Calculated properties

Compound & Symmetry & Case & Functional & Result \\
\hline
Ce5CO4 & I4/m & - & r²SCAN & bulk modulus 101 GPa \\
Pt₂ZnIn₂ (101̄0) surface & P3̄m1 & - & r²SCAN & work function 4.14 eV \\
Mg₁₅SnTe₈S₈ & C2 & nonmagnetic calculation & HSEsol & formation energy -1.19 eV per atom \\
Ge4Se9 & Pca21 & - & DD-RSH-CAM with r2SCAN's spin-orbit coupling & calculated band gap 2.76 eV \\
β-TaON & P21/c & - & r2SCAN+rVV10 & density 11.02 g/cm³; energy above competing phases -81 meV/atom; cohesive energy 7.57 eV/atom \\
Rh3B & Cmcm & (001) surface & r²SCAN & surface energy 2.22 J/m² \\
Mg₃Te₂Se & Cmc2₁ & - & G₀W₀@r2SCAN & calculated band gap by G0W0 4.15 eV \\
Ba₂Bi₂O₅ & P2₁/c & Mg atom occupying a Bi lattice site & the study of a defect (r2SCAN, against HSE06's band edges) & defect's formation energy in mid-gap, under the growth that favours it 1.10 eV \\
Fe₄Co & I4/mmm & - & r²SCAN & shear modulus 93 GPa; Young's modulus 240 GPa \\
SrCu₂O₄ (001) surface & I4₁/a & - & r²SCAN & surface energy 1.08 J/m² \\
Hf₁₅SiO₃₂ & P1 & - & r²SCAN & shear modulus 76 GPa; Young's modulus 200 GPa \\
Y₈GaAl₇O₂₄ & P1̄ & - & r2SCAN0 & volume 10.1 Å³ per atom \\